First-principles data

Within LAK with a full core hole on r²SCAN geometries, an O atom (neighbours In at 2.09 Å (which has 5 O), In at 2.14 Å (4 O), In at 2.21 Å (5 O), In at 2.21 Å (6 O)) in low-density a-InGaZnO4 (ρ = 5.53 g/cm³) (pristine structure from quench run 7, 1 eV line broadening, absolute energy scale set by the measured peak of ZnO) (remark: not checked against measurements; a learned potential made the glass) is found to have a maximum cross-section σ_max of the 1st of 3 O K-edge absorption peaks of 1.04 Mb, a σ_abs at O K-edge peak 2 of 3 of 0.72 Mb and an oxygen K-edge X-ray absorption cross section at peak 3 of 3 of 0.61 Mb. An O atom (neighbours Ga at 1.84 Å (which has 4 O), Ga at 2.06 Å (5 O), In at 2.08 Å (4 O)) in amorphous oxide with a metal composition of In:Ga:Zn = 2:3:1 (pristine structure from quench run 7, 1 eV line broadening, absolute energy scale set by the measured peak of ZnO) was studied in r²SCAN with half a core hole (remark: not checked against measurements; a learned potential made the glass), where its maximum cross-section σ_max of the 1st of 4 O K-edge absorption peaks equals 0.98 Mb, its σ_abs at O K-edge peak 2 of 4 equals 1.00 Mb, its oxygen K-edge X-ray absorption cross section at peak 3 of 4 equals 0.42 Mb and its absolute height of the 4th of 4 oxygen K-edge XAS peaks equals 0.56 Mb.